DFT results

SnGeSeTe (Amm2) (-0.75% biaxial strain in the (001) plane) was studied in PBEsol, where its average volume per atom equals 25.8 Å³/atom. Ni₂AgCuSn₄ (P2/m, monoclinic) was studied in SevenNet-l3i5 (machine-learned potential), where its lowest optical phonon frequency at Γ (imaginary shown as negative) equals 37.21 cm⁻¹. ordered Ge₀.₅Sn₂.₅N₄ (Pm, monoclinic) was studied in HSE06@PBE, where its calculated lowest direct bandgap equals 1.178 eV. Within LDA, Sr₃CoFe₂O₆ (P4/mmm, tetragonal) is found to have a formation energy per atom of -2.22 eV per atom.